With DD-PBE0 on r²SCAN geometries, we obtain for a single Ta impurity in carbon-doped silicon oxide (SiCOH) with 25% CH$_{2}$ bridging (E$_{F}$ = E$_{g}$/2 above the VBM) (remark: not checked against measurements; the glass is a bond-switching model; no lower charge was tried) a most stable charge state of 1 e.
Calculations on an Mg atom inserted into amorphous La$_{2}$Si$_{2}$O$_{7}$ (E$_{F}$ = E$_{g}$/2 above the VBM) with PBEsol on r²SCAN geometries (remark: not checked against measurements; a learned potential made the glass) yield a most stable charge state of 2 e.
Calculations on an extra Pd atom in hydrogenated amorphous silicon nitride (SiN:H) with 20% H (Fermi level at mid-gap) with DD-PBE0 on r²SCAN geometries (remark: not checked against measurements; the glass is a bond-switching model; the guest binds to a flaw of the glass in some cells) yield a most stable charge state of 0.00 e.
With HSE06 on r²SCAN geometries, we obtain for an Ca atom inserted into amorphous ZrO$_{2}$ (E$_{F}$ = E$_{g}$/2 above the VBM) (remark: not checked against measurements; a learned potential made the glass) a most stable charge state of 2 e.
Calculations on an W atom inserted into amorphous TiO$_{2}$ (E$_{F}$ = E$_{g}$/2 above the VBM) with DFT-r2SCAN (remark: not checked against measurements; a learned potential made the glass) yield a most stable charge state of 6 e.
Calculations on an extra Ta atom in fluorosilicate glass (SiOF) with 7% F (Fermi level at mid-gap) with HSE06 on r²SCAN geometries (remark: not checked against measurements; the glass is a bond-switching model; no lower charge was tried) yield a most stable charge state of 1 e.
With HSE06 on r²SCAN geometries, we obtain for N on O's site at the threading mixed (a+c) dislocation in zinc oxide (ZnO) [P6$_{3}$mc] (Burgers vector b = 1/3⟨11-23⟩, ξ ∥ [0001], glide plane (1$\bar{1}$00), most stable core structure found, defect spacing of 10.4 Å along the dislocation line) (remark: not checked against measurements) a most stable charge state (at the core, Fermi level at mid-gap) of 2 e, a most stable charge state (in the bulk, Fermi level at mid-gap) of 0.00 e, a transition level above the bulk valence band (+2/0, at the core) of 1.39 eV, a transition level above the bulk valence band (0/-1, at the core) of 1.77 eV, a transition level above the bulk valence band (+1/0, in the bulk) of 0.01 eV and a transition level above the bulk valence band (0/-1, in the bulk) of 1.38 eV.
Calculations on Ir on Si's site at the 90° Shockley partial in silicon (Si) [Fd$\bar{3}$m] (Burgers vector 1/6⟨112⟩, line along ⟨110⟩, glide plane (111), core structure: glide set, with the single-period reconstruction, one defect per 15.4 Å of line) with HSE06 on r²SCAN geometries (remark: not checked against measurements) yield a most stable charge state (at the core, Fermi level at mid-gap) of -1 e, a most stable charge state (in the bulk, Fermi level at mid-gap) of 1 e, a transition level above the bulk valence band (0/-1, at the core) of 0.38 eV, a transition level above the bulk valence band (+1/0, in the bulk) of 0.61 eV and a transition level above the bulk valence band (0/-1, in the bulk) of 0.93 eV.
Calculations on an K atom inserted into amorphous Ta$_{3}$N$_{5}$ (E$_{F}$ = E$_{g}$/2 above the VBM) with HSE06 on r²SCAN geometries (remark: not checked against measurements; a learned potential made the glass) yield a most stable charge state of 1 e.
With HSE06 on r²SCAN geometries, we obtain for Cd on Ga's site at the threading mixed (a+c) dislocation in gallium nitride (GaN) [P6$_{3}$mc] (Burgers vector b = 1/3⟨11-23⟩, ξ ∥ [0001], glide plane (1$\bar{1}$00), most stable core structure found, defect spacing of 10.4 Å along the dislocation line) (remark: not checked against measurements) a most stable charge state (at the core, Fermi level at mid-gap) of -1 e, a most stable charge state (in the bulk, Fermi level at mid-gap) of -1 e, a transition level above the bulk valence band (0/-1, at the core) of 1.40 eV and a transition level above the bulk valence band (0/-1, in the bulk) of 0.40 eV.
Calculations on an Y atom inserted into amorphous HfO$_{2}$ (E$_{F}$ = E$_{g}$/2 above the VBM) with r²SCAN+rVV10 on r²SCAN geometries (remark: not checked against measurements; a learned potential made the glass) yield a most stable charge state of 3 e.
Calculations on an Ge atom inserted into amorphous Si$_{4}$O$_{5}$N$_{2}$ (E$_{F}$ = E$_{g}$/2 above the VBM) with DFT-r2SCAN (remark: not checked against measurements; a learned potential made the glass; no lower charge was tried) yield a most stable charge state of 0.00 e.